Crystal & Symmetry & Theory & Result \\
\hline
Ga$_2$In$_2$Mg$_5$ & #64 & DFT (r2SCAN) & Ga 4p PDOS per atom integrated over occupied states 3.3; barycentre of the filled part of the Ga 4p band referenced to the Fermi energy -2.69 eV \\
Rb3Bi2ScS6 & C2/m & r2SCAN+rVV10 & Rb 4p PDOS per atom integrated over occupied states 6.0; VBM-referenced center of mass of the occupied Rb 4p partial DOS -10.66 eV; Bi 6s PDOS per atom integrated over occupied states 2.0; VBM-referenced center of mass of the occupied Bi 6s partial DOS -9.63 eV; Bi 6p PDOS per atom integrated over occupied states 2.1; Sc 3d PDOS per atom integrated over occupied states 1.5 \\
InLaY$_{14}$ & #38 & DFT (r2SCAN) & La 5d PDOS per atom integrated over occupied states 2.6; barycentre of the filled part of the La 5d band referenced to the Fermi energy -1.10 eV; La 4f PDOS per atom integrated over occupied states 0.1; barycentre of the filled part of the La 4f band referenced to the Fermi energy -0.58 eV; Y 4d PDOS per atom integrated over occupied states 2.0; barycentre of the filled part of the Y 4d band referenced to the Fermi energy -0.94 eV \\
CuNbS$_4$Tl$_2$ & #70 & r2SCAN+rVV10 & S 3p PDOS per atom integrated over occupied states 4.5; VBM-referenced center of mass of the occupied S 3p partial DOS -2.48 eV \\
AuKSn$_3$ & #107 & DFT (r2SCAN) & K 3p PDOS per atom integrated over occupied states 6.0; barycentre of the filled part of the K 3p band referenced to the Fermi energy -14.95 eV; Au 5d PDOS per atom integrated over occupied states 9.6; barycentre of the filled part of the Au 5d band referenced to the Fermi energy -4.96 eV; Sn 5s PDOS per atom integrated over occupied states 1.6; barycentre of the filled part of the Sn 5s band referenced to the Fermi energy -7.07 eV \\
HfNi$_4$Si$_4$Zr$_2$ & #71 & DFT (r2SCAN) & Si 3p PDOS per atom integrated over occupied states 3.1; barycentre of the filled part of the Si 3p band referenced to the Fermi energy -3.88 eV \\
Cd$_2$MgNpO$_6$ & #14 & r2SCAN+U & Cd 4d PDOS per atom integrated over occupied states 9.9; VBM-referenced center of mass of the occupied Cd 4d partial DOS -6.67 eV; Np 6d PDOS per atom integrated over occupied states 1.8; VBM-referenced center of mass of the occupied Np 6d partial DOS -3.57 eV; Np 5f PDOS per atom integrated over occupied states 3.6; VBM-referenced center of mass of the occupied Np 5f partial DOS -1.44 eV \\
Ge$_2$La$_6$NiS$_{14}$ & #143 & DFT (r2SCAN) & La 5d PDOS per atom integrated over occupied states 1.7; La 4f PDOS per atom integrated over occupied states 0.2; VBM-referenced center of mass of the occupied La 4f partial DOS -1.53 eV; Ni 3d PDOS per atom integrated over occupied states 8.5; VBM-referenced center of mass of the occupied Ni 3d partial DOS -2.10 eV; Ge 4s PDOS per atom integrated over occupied states 1.2 \\
Ag$_{14}$InSb & #38 & DFT (r2SCAN) & Sb 5s PDOS per atom integrated over occupied states 1.8; barycentre of the filled part of the Sb 5s band referenced to the Fermi energy -9.54 eV; Sb 5p PDOS per atom integrated over occupied states 3.7; barycentre of the filled part of the Sb 5p band referenced to the Fermi energy -3.97 eV \\
SrMgAu2In & I-4m2 & DFT (r2SCAN) & Au 5d PDOS per atom integrated over occupied states 9.7; barycentre of the filled part of the Au 5d band referenced to the Fermi energy -4.88 eV; In 5s PDOS per atom integrated over occupied states 1.6; barycentre of the filled part of the In 5s band referenced to the Fermi energy -5.61 eV; In 5p PDOS per atom integrated over occupied states 2.8; barycentre of the filled part of the In 5p band referenced to the Fermi energy -2.87 eV \\
K4LiPa3Se8 & R-3m & r2SCAN+rVV10 & K 3p PDOS per atom integrated over occupied states 6.0; barycentre of the filled part of the K 3p band referenced to the Fermi energy -15.07 eV; Pa 6d PDOS per atom integrated over occupied states 2.4; Pa 5f PDOS per atom integrated over occupied states 1.8; barycentre of the filled part of the Pa 5f band referenced to the Fermi energy -1.09 eV; Se 4p PDOS per atom integrated over occupied states 4.7 \\
Ta4GeSiC2 & P-6m2 & DFT (r2SCAN) & Ta 5d PDOS per atom integrated over occupied states 4.0; barycentre of the filled part of the Ta 5d band referenced to the Fermi energy -3.79 eV; Ge 4s PDOS per atom integrated over occupied states 1.4; barycentre of the filled part of the Ge 4s band referenced to the Fermi energy -9.36 eV; Ge 4p PDOS per atom integrated over occupied states 2.9; barycentre of the filled part of the Ge 4p band referenced to the Fermi energy -3.63 eV \\
RbKMg2P2 & P4mm & r2SCAN+rVV10 & Rb 4p PDOS per atom integrated over occupied states 6.0; VBM-referenced center of mass of the occupied Rb 4p partial DOS -11.59 eV; K 3p PDOS per atom integrated over occupied states 6.0; VBM-referenced center of mass of the occupied K 3p partial DOS -14.51 eV; P 3p PDOS per atom integrated over occupied states 5.0; VBM-referenced center of mass of the occupied P 3p partial DOS -1.32 eV \\
Ag$_2$Cl$_9$K$_3$Pb & #164 & r2SCAN+rVV10 & K 3p PDOS per atom integrated over occupied states 6.0; barycentre of the filled part of the K 3p band referenced to the Fermi energy -13.17 eV; Ag 4d PDOS per atom integrated over occupied states 9.6; barycentre of the filled part of the Ag 4d band referenced to the Fermi energy -3.25 eV; Pb 6s PDOS per atom integrated over occupied states 1.7; barycentre of the filled part of the Pb 6s band referenced to the Fermi energy -7.13 eV \\
NaLi5At6 & C2/m & r2SCAN+rVV10 & At 6p PDOS per atom integrated over occupied states 5.7; VBM-referenced center of mass of the occupied At 6p partial DOS -1.37 eV \\
C3H7N2NaO5 & P212121 & r2SCAN+rVV10 & C 2p PDOS per atom integrated over occupied states 2.6; VBM-referenced center of mass of the occupied C 2p partial DOS -4.76 eV; O 2p PDOS per atom integrated over occupied states 4.6; VBM-referenced center of mass of the occupied O 2p partial DOS -2.93 eV; N 2p PDOS per atom integrated over occupied states 2.9; VBM-referenced center of mass of the occupied N 2p partial DOS -7.34 eV \\
Cu$_2$MnS$_2$SnTe$_2$ & #5 & DFT (r2SCAN) & Sn 5p PDOS per atom integrated over occupied states 2.1; Te 5s PDOS per atom integrated over occupied states 1.8; VBM-referenced center of mass of the occupied Te 5s partial DOS -11.59 eV; Te 5p PDOS per atom integrated over occupied states 4.6; VBM-referenced center of mass of the occupied Te 5p partial DOS -3.03 eV; S 3p PDOS per atom integrated over occupied states 4.8 \\
K$_3$S$_6$TbY$_2$ & #12 & r2SCAN+rVV10 & K 3p PDOS per atom integrated over occupied states 6.0; VBM-referenced center of mass of the occupied K 3p partial DOS -12.70 eV; Tb 5d PDOS per atom integrated over occupied states 1.8; Y 4d PDOS per atom integrated over occupied states 1.7; S 3p PDOS per atom integrated over occupied states 4.9; VBM-referenced center of mass of the occupied S 3p partial DOS -1.43 eV \\
Cl$_8$MnPb$_3$ & #21 & r2SCAN+U+rVV10 & Pb 6s PDOS per atom integrated over occupied states 2.0; VBM-referenced center of mass of the occupied Pb 6s partial DOS -6.36 eV; Pb 6p PDOS per atom integrated over occupied states 1.2; Mn 3d PDOS per atom integrated over occupied states 5.2; VBM-referenced center of mass of the occupied Mn 3d partial DOS -2.97 eV; Cl 3p PDOS per atom integrated over occupied states 5.5 \\
Ta2Pd9Sn & P4/mmm & DFT (r2SCAN) & Ta 5d PDOS per atom integrated over occupied states 3.6; barycentre of the filled part of the Ta 5d band referenced to the Fermi energy -3.97 eV; Pd 4d PDOS per atom integrated over occupied states 9.2; barycentre of the filled part of the Pd 4d band referenced to the Fermi energy -3.89 eV; Sn 5s PDOS per atom integrated over occupied states 1.4; barycentre of the filled part of the Sn 5s band referenced to the Fermi energy -8.03 eV \\
AlHfPtRh & #119 & DFT (r2SCAN) & Al 3p PDOS per atom integrated over occupied states 2.3; barycentre of the filled part of the Al 3p band referenced to the Fermi energy -4.06 eV \\
CuTi$_2$W & #225 & DFT (r2SCAN) & Ti 3d PDOS per atom integrated over occupied states 2.9; barycentre of the filled part of the Ti 3d band referenced to the Fermi energy -1.82 eV; W 5d PDOS per atom integrated over occupied states 5.4; barycentre of the filled part of the W 5d band referenced to the Fermi energy -1.72 eV; Cu 3d PDOS per atom integrated over occupied states 9.6; barycentre of the filled part of the Cu 3d band referenced to the Fermi energy -3.57 eV \\
AuGeSb & #5 & r2SCAN+rVV10 & Au 5d PDOS per atom integrated over occupied states 9.6; barycentre of the filled part of the Au 5d band referenced to the Fermi energy -5.02 eV; Ge 4s PDOS per atom integrated over occupied states 1.5; barycentre of the filled part of the Ge 4s band referenced to the Fermi energy -8.70 eV; Ge 4p PDOS per atom integrated over occupied states 2.8; barycentre of the filled part of the Ge 4p band referenced to the Fermi energy -3.34 eV \\
F$_6$MoTlZn & #74 & r2SCAN+U & Mo 4d PDOS per atom integrated over occupied states 3.8; VBM-referenced center of mass of the occupied Mo 4d partial DOS -2.30 eV; F 2p PDOS per atom integrated over occupied states 5.7; VBM-referenced center of mass of the occupied F 2p partial DOS -4.27 eV \\